First-principles data

AlB2-type MoB2 (-1.5% biaxial strain in the (11-20) plane) was studied in PBEsol+DMFT, where its highest long-lived on-site d-electron moment in the paramagnetic (PM) phase equals 0.151 Bohr magnetons, its maximum instantaneous local moment of a d shell equals 1.740 Bohr magnetons and its mass enhancement factor equals 1.132. Within PBEsol+DMFT, NiV3N (space group Pm-3m, cubic) is found to have a highest long-lived on-site d-electron moment in the paramagnetic (PM) phase of 0.339 Bohr magnetons, a maximum instantaneous local moment of a d shell of 1.884 Bohr magnetons and a mass enhancement factor of 1.557. In2NiPtLa (space group P4/nmm, tetragonal) was studied in PBEsol+DMFT, where its highest long-lived on-site d-electron moment in the paramagnetic (PM) phase equals 0.085 Bohr magnetons, its maximum instantaneous local moment of a d shell equals 0.969 Bohr magnetons and its mass enhancement factor equals 1.121. Within PBEsol+DMFT, TaMo2WO8 (space group P2/m, monoclinic) (+1.12% shear strain between [100] and [001]) is found to have a highest long-lived on-site d-electron moment in the paramagnetic (PM) phase of 0.565 Bohr magnetons, a maximum instantaneous local moment of a d shell of 1.767 Bohr magnetons and a mass enhancement factor of 1.494. Within PBEsol+DMFT, Fe4MnV5 (space group P4/mmm, tetragonal) is found to have a highest long-lived on-site d-electron moment in the paramagnetic (PM) phase of 0.989 Bohr magnetons, a maximum instantaneous local moment of a d shell of 2.009 Bohr magnetons and a mass enhancement factor of 2.131. Within PBEsol+DMFT, FeMn3Hf2 (space group R-3m, rhombohedral) (+2.25% biaxial strain in the (10-10) plane) is found to have a highest long-lived on-site d-electron moment in the paramagnetic (PM) phase of 0.909 Bohr magnetons, a maximum instantaneous local moment of a d shell of 2.224 Bohr magnetons and a mass enhancement factor of 1.899. Within PBEsol+DMFT, CrZr6As2 (space group P-62m, hexagonal) is found to have a highest long-lived on-site d-electron moment in the paramagnetic (PM) phase of 0.379 Bohr magnetons, a maximum instantaneous local moment of a d shell of 2.053 Bohr magnetons and a mass enhancement factor of 1.067. CoNiAgCu (space group Pmm2) (+1% uniaxial strain along [001], other dimensions held) was studied in PBEsol+DMFT, where its highest long-lived on-site d-electron moment in the paramagnetic (PM) phase equals 1.389 Bohr magnetons, its maximum instantaneous local moment of a d shell equals 1.764 Bohr magnetons and its mass enhancement factor equals 4.247. Within PBEsol+DMFT, Ti2CrAg (space group P4/mmm) is found to have a highest long-lived on-site d-electron moment in the paramagnetic (PM) phase of 0.242 Bohr magnetons, a maximum instantaneous local moment of a d shell of 1.929 Bohr magnetons and a mass enhancement factor of 1.211. Within PBEsol+DMFT, PtPdRb2O4 (space group Amm2, orthorhombic) (+2.4% biaxial strain in the (100) plane) is found to have a highest long-lived on-site d-electron moment in the paramagnetic (PM) phase of 0.062 Bohr magnetons, a maximum instantaneous local moment of a d shell of 0.904 Bohr magnetons and a mass enhancement factor of 1.007. Within PBEsol+DMFT, CaPbCu4O6 (space group P21/m) is found to have a highest long-lived on-site d-electron moment in the paramagnetic (PM) phase of 0.827 Bohr magnetons and a maximum instantaneous local moment of a d shell of 0.939 Bohr magnetons. Within PBEsol+DMFT, MgMnCoPt (space group P-43m) is found to have a highest long-lived on-site d-electron moment in the paramagnetic (PM) phase of 3.575 Bohr magnetons and a maximum instantaneous local moment of a d shell of 3.721 Bohr magnetons.